Calculated properties

| compound | symmetry | theory | result |
|---|---|---|---|
| Mo$_3$TlTe$_3$ | P6$_3$/m, hexagonal | r²SCAN+rVV10 | interband contribution to ε$_2$ at 3 eV 19; interband contribution to ε$_2$ at 5 eV 15 |
| MgLaGe$_2$ | Pnma, orthorhombic | DFT (r2SCAN) | interband contribution to ε$_2$ at 3 eV 20; interband contribution to ε$_2$ at 5 eV 8.0 |
| NbS | P$\bar{6}$m2, hexagonal | DFT (r2SCAN) | interband contribution to ε$_2$ at 3 eV 21; interband contribution to ε$_2$ at 5 eV 5.7 |
| Ir$_2$Y$_3$Ge$_4$ | C2/m, monoclinic | DFT (r2SCAN) | interband contribution to ε$_2$ at 0.5 eV 57; interband contribution to ε$_2$ at 0.75 eV 36; interband contribution to ε$_2$ at 1 eV 28; interband contribution to ε$_2$ at 1.25 eV 24; interband contribution to ε$_2$ at 1.5 eV 19; interband contribution to ε$_2$ at 2 eV 16 |
| PdNiLaGe$_2$ | I$\bar{4}$m2, tetragonal | DFT (r2SCAN) | interband contribution to ε$_2$ at 3 eV 9.5; interband contribution to ε$_2$ at 5 eV 11 |
| Ga$_2$ZnIr$_2$TiLi$_2$ | P$\bar{4}$m2, tetragonal | DFT (r2SCAN) | interband contribution to ε$_2$ at 0.5 eV 52; interband contribution to ε$_2$ at 0.75 eV 31; interband contribution to ε$_2$ at 1 eV 18; interband contribution to ε$_2$ at 1.25 eV 14; interband contribution to ε$_2$ at 1.5 eV 18; interband contribution to ε$_2$ at 2 eV 17 |
| AlAg$_3$Pd$_4$ | I4/mmm, tetragonal | DFT (r2SCAN) | interband contribution to ε$_2$ at 0.5 eV 64; interband contribution to ε$_2$ at 0.75 eV 38; interband contribution to ε$_2$ at 1 eV 25; interband contribution to ε$_2$ at 1.25 eV 23; interband contribution to ε$_2$ at 1.5 eV 20; interband contribution to ε$_2$ at 2 eV 17 |
| Ag$_2$Rh$_3$Ca$_8$ | Cmmm, orthorhombic | DFT (r2SCAN) | interband contribution to ε$_2$ at 0.5 eV 55; interband contribution to ε$_2$ at 0.75 eV 44; interband contribution to ε$_2$ at 1 eV 39; interband contribution to ε$_2$ at 1.25 eV 32; interband contribution to ε$_2$ at 1.5 eV 22; interband contribution to ε$_2$ at 2 eV 11 |
| ZrI$_3$ | P6$_3$/mcm, hexagonal | r²SCAN+rVV10 | interband contribution to ε$_2$ at 3 eV 4.2; interband contribution to ε$_2$ at 5 eV 3.8 |
| Ga$_4$PdRu$_2$La | R$\bar{3}$m, rhombohedral | DFT (r2SCAN) | interband contribution to ε$_2$ at 0.5 eV 51; interband contribution to ε$_2$ at 0.75 eV 34; interband contribution to ε$_2$ at 1 eV 29; interband contribution to ε$_2$ at 1.25 eV 27; interband contribution to ε$_2$ at 1.5 eV 19; interband contribution to ε$_2$ at 2 eV 15 |
| Pt$_2$Ca$_5$Sb | I4/mcm, tetragonal | DFT (r2SCAN) | interband contribution to ε$_2$ at 0.5 eV 39; interband contribution to ε$_2$ at 0.75 eV 35; interband contribution to ε$_2$ at 1 eV 18; interband contribution to ε$_2$ at 1.25 eV 12; interband contribution to ε$_2$ at 1.5 eV 8.3; interband contribution to ε$_2$ at 2 eV 9.2 |
| Cu$_2$Sr$_2$O$_5$ | Pbam, orthorhombic | DFT (r2SCAN) | interband contribution to ε$_2$ at 0.5 eV 19; interband contribution to ε$_2$ at 0.75 eV 17; interband contribution to ε$_2$ at 1 eV 19; interband contribution to ε$_2$ at 1.25 eV 19; interband contribution to ε$_2$ at 1.5 eV 14; interband contribution to ε$_2$ at 2 eV 11 |
| AlTi$_2$B$_2$ | P4/mbm, tetragonal | DFT (r2SCAN) | interband contribution to ε$_2$ at 3 eV 18; interband contribution to ε$_2$ at 5 eV 7.2 |
| Hf2Zn2Ga | C2/m | DFT (r2SCAN) | interband contribution to ε$_2$ at 3 eV 12; interband contribution to ε$_2$ at 5 eV 12 |
| Rh$_2$NiMgN | P4/mmm, tetragonal | DFT (r2SCAN) | interband contribution to ε$_2$ at 0.5 eV 62; interband contribution to ε$_2$ at 0.75 eV 57; interband contribution to ε$_2$ at 1 eV 37; interband contribution to ε$_2$ at 1.25 eV 32; interband contribution to ε$_2$ at 1.5 eV 29; interband contribution to ε$_2$ at 2 eV 15 |
| Ru$_3$FeLa$_2$ | R$\bar{3}$m, rhombohedral | DFT (r2SCAN) | interband contribution to ε$_2$ at 0.5 eV 96; interband contribution to ε$_2$ at 0.75 eV 74; interband contribution to ε$_2$ at 1 eV 61; interband contribution to ε$_2$ at 1.25 eV 47; interband contribution to ε$_2$ at 1.5 eV 38; interband contribution to ε$_2$ at 2 eV 25 |
| TaSi | Immm, orthorhombic | DFT (r2SCAN) | interband contribution to ε$_2$ at 0.5 eV 46; interband contribution to ε$_2$ at 0.75 eV 36; interband contribution to ε$_2$ at 1 eV 31; interband contribution to ε$_2$ at 1.25 eV 27; interband contribution to ε$_2$ at 1.5 eV 26; interband contribution to ε$_2$ at 2 eV 22 |
| Fe3Ni5 | Cmmm | DFT (r2SCAN) | interband contribution to ε$_2$ at 3 eV 16; interband contribution to ε$_2$ at 5 eV 5.0 |
| In$_3$Au$_4$Ba$_2$Ge | P$\bar{4}$m2, tetragonal | DFT (r2SCAN) | interband contribution to ε$_2$ at 3 eV 5.9; interband contribution to ε$_2$ at 5 eV 6.3 |
| Y$_5$LaP$_6$ | C2/m, monoclinic | DFT (r2SCAN) | interband contribution to ε$_2$ at 0.5 eV 0.29; interband contribution to ε$_2$ at 0.75 eV 4.8; interband contribution to ε$_2$ at 1 eV 9.1; interband contribution to ε$_2$ at 1.25 eV 9.5; interband contribution to ε$_2$ at 1.5 eV 9.8; interband contribution to ε$_2$ at 2 eV 9.6 |
| AlZn$_2$Cu$_7$La$_2$ | P2/m, monoclinic | DFT (r2SCAN) | interband contribution to ε$_2$ at 3 eV 9.9; interband contribution to ε$_2$ at 5 eV 8.2 |
| Sc$_6$GeP$_2$S$_3$ | C2/m, monoclinic | DFT (r2SCAN) | interband contribution to ε$_2$ at 3 eV 8.0; interband contribution to ε$_2$ at 5 eV 7.1 |
| Al$_7$Cu$_5$La | Imm2, orthorhombic | DFT (r2SCAN) | interband contribution to ε$_2$ at 3 eV 18; interband contribution to ε$_2$ at 5 eV 8.2 |
| Ga$_4$AuPt$_3$Sr$_2$ | P$\bar{4}$m2, tetragonal | DFT (r2SCAN) | interband contribution to ε$_2$ at 0.5 eV 85; interband contribution to ε$_2$ at 0.75 eV 65; interband contribution to ε$_2$ at 1 eV 39; interband contribution to ε$_2$ at 1.25 eV 27; interband contribution to ε$_2$ at 1.5 eV 19; interband contribution to ε$_2$ at 2 eV 15 |
| In$_4$Sr | C2/m, monoclinic | DFT (r2SCAN) | interband contribution to ε$_2$ at 3 eV 15; interband contribution to ε$_2$ at 5 eV 2.7 |
| InSc$_2$Se | R3m, rhombohedral | DFT (r2SCAN) | interband contribution to ε$_2$ at 0.5 eV 63; interband contribution to ε$_2$ at 0.75 eV 27; interband contribution to ε$_2$ at 1 eV 19; interband contribution to ε$_2$ at 1.25 eV 21; interband contribution to ε$_2$ at 1.5 eV 21; interband contribution to ε$_2$ at 2 eV 15 |
| Co$_3$Mg$_2$Si | P6$_3$/mmc, hexagonal | DFT (r2SCAN) | interband contribution to ε$_2$ at 0.5 eV 58; interband contribution to ε$_2$ at 0.75 eV 51; interband contribution to ε$_2$ at 1 eV 53; interband contribution to ε$_2$ at 1.25 eV 39; interband contribution to ε$_2$ at 1.5 eV 34; interband contribution to ε$_2$ at 2 eV 21 |
| Zr$_2$CN | C2/c, monoclinic | DFT (r2SCAN) | interband contribution to ε$_2$ at 0.5 eV 30; interband contribution to ε$_2$ at 0.75 eV 14; interband contribution to ε$_2$ at 1 eV 4.7; interband contribution to ε$_2$ at 1.25 eV 2.3; interband contribution to ε$_2$ at 1.5 eV 3.2; interband contribution to ε$_2$ at 2 eV 3.1 |
| RhMnGe | Ima2, orthorhombic | DFT (r2SCAN) | interband contribution to ε$_2$ at 0.5 eV 30; interband contribution to ε$_2$ at 0.75 eV 30; interband contribution to ε$_2$ at 1 eV 32; interband contribution to ε$_2$ at 1.25 eV 31; interband contribution to ε$_2$ at 1.5 eV 25; interband contribution to ε$_2$ at 2 eV 18 |
| InAu$_6$Ag | Amm2, orthorhombic | DFT (r2SCAN) | interband contribution to ε$_2$ at 0.5 eV 106; interband contribution to ε$_2$ at 0.75 eV 33; interband contribution to ε$_2$ at 1 eV 15; interband contribution to ε$_2$ at 1.25 eV 7.6; interband contribution to ε$_2$ at 1.5 eV 5.6; interband contribution to ε$_2$ at 2 eV 6.9 |
| AmTh$_4$O$_{10}$ | I4/mmm, tetragonal | DFT (r2SCAN) | interband contribution to ε$_2$ at 3 eV 0.37; interband contribution to ε$_2$ at 5 eV 1.6 |
| ZnPd$_6$La$_2$ | P$\bar{3}$m1, trigonal | DFT (r2SCAN) | interband contribution to ε$_2$ at 3 eV 14; interband contribution to ε$_2$ at 5 eV 9.5 |